Q: What does LDA give for a tetragonal Ca₃W₂N₆(101) slab (I4/mmm, #139) (3.8 Å thick)?
A: The electron affinity (EA) is 2.5 eV.

Q: What does HSE12+SOC give for a monoclinic Li₂NbO₃(010) slab (C2/m, #12) (4.4 Å thick)?
A: The electron affinity (EA) is 1.8 eV.

Task: estimate the MS1 result for an orthorhombic Li₅NBr₂(010) slab (Immm, #71) (14.9 Å thick).
Answer: electron affinity (EA) 1.5 eV

Q: What does BEEF-vdW give for the (001) surface of Ca2WO5 (C2) (5.4 Å film)?
A: The electron affinity (EA) is 2.1 eV.